{"compound": "monoclinic HfO2", "space_group": "P2_1/c", "system": "Li atom occupying a Hf lattice site, spin-polarized, total moment 1 μB at charge state -2 and 0 μB at charge state -3", "method": "r2SCAN + one-dimensional multiphonon theory with HSE06 coupling", "remark": "one charge is never the lowest (negative U); the host also self-traps holes; from an extrapolated curve; near or past the s-wave limit, so it only shows fast capture; such values missed their lab check badly, and real capture can be far faster", "direct multiphonon capture cross-section at 300 K (hole capture at charge -3) [cm²]": 3.2e-12}
{"compound": "β-Si3N4", "space_group": "P63/m", "system": "Os on Si's site, net spin 0 μB at charge -2 and 1 μB at charge -3", "method": "HSE06 + one-dimensional multiphonon theory", "remark": "one charge is never the lowest (negative U); the spin is unsure; the repulsion is overstated; depends on where the coupling is taken; such values missed their lab check badly, and real capture can be far faster", "direct multiphonon capture cross-section at 300 K (electron capture at charge -2) [cm²]": 6.7e-22, "direct multiphonon capture cross-section at 150 K (electron capture at charge -2) [cm²]": 1.5e-23, "direct multiphonon capture cross-section at 450 K (electron capture at charge -2) [cm²]": 5.1e-21, "direct multiphonon capture coefficient at 300 K (electron capture at charge -2) [cm³/s]": 9.2e-15, "activation energy of the capture cross-section near 300 K (electron capture at charge -2) [eV]": 0.13}
{"compound": "indium gallium zinc oxide InGaZnO4", "space_group": "P2/m", "system": "Rh atom occupying a Ga lattice site, ordered cations, spin moment of 2 μB in the 0 charge state and 1 μB in the -1 charge state", "method": "DD-r2SCAN + one-dimensional multiphonon theory with HSE06 coupling", "remark": "other routes probably dominate; such values missed their lab check badly, and real capture can be far faster", "direct multiphonon capture cross-section at 300 K (electron capture at charge 0) [cm²]": 5.6e-18}
{"compound": "wurtzite GaN", "space_group": "P6_3mc", "system": "As atom occupying a Ga lattice site, spin-polarized, total moment 1 μB at charge state +1 and 0 μB at charge state 0", "method": "HSE06 + one-dimensional multiphonon theory", "remark": "one charge is never the lowest (negative U); one vibration describes it poorly; near or past the s-wave limit, so it only shows fast capture; such values missed their lab check badly, and real capture can be far faster", "direct multiphonon capture cross-section at 300 K (electron capture at charge +1) [cm²]": 8.4e-13, "direct multiphonon capture cross-section at 150 K (electron capture at charge +1) [cm²]": 1.7e-12, "direct multiphonon capture cross-section at 450 K (electron capture at charge +1) [cm²]": 5.4e-13, "direct multiphonon capture coefficient at 300 K (electron capture at charge +1) [cm³/s]": 2.2e-05, "activation energy of the capture cross-section near 300 K (electron capture at charge +1) [eV]": -0.03}
{"compound": "4H-SiC", "system": "Pd atom occupying a Si lattice site, at the h site of Si, total magnetic moment 2 μ_B for q = 0 and 3 μ_B for q = -1", "method": "r2SCAN + one-dimensional multiphonon theory with HSE06 coupling", "remark": "from an extrapolated curve; other routes probably dominate; such values missed their lab check badly, and real capture can be far faster", "direct multiphonon capture cross-section at 300 K (hole capture at charge -1) [cm²]": 1.1e-18}
{"compound": "diamond cubic Si", "system": "Bi-vacancy complex, spin-polarized, total moment 1 μB at charge state 0 and 2 μB at charge state -1", "method": "HSE06 + one-dimensional multiphonon theory", "remark": "the spin is unsure; may be a broken-symmetry spin state; other routes probably dominate; such values missed their lab check badly, and real capture can be far faster", "direct multiphonon capture cross-section at 300 K (electron capture at charge 0) [cm²]": 3.6e-18, "direct multiphonon capture cross-section at 150 K (electron capture at charge 0) [cm²]": 7.5e-20, "direct multiphonon capture cross-section at 450 K (electron capture at charge 0) [cm²]": 3.1e-17, "direct multiphonon capture coefficient at 300 K (electron capture at charge 0) [cm³/s]": 7.4e-11, "activation energy of the capture cross-section near 300 K (electron capture at charge 0) [eV]": 0.14}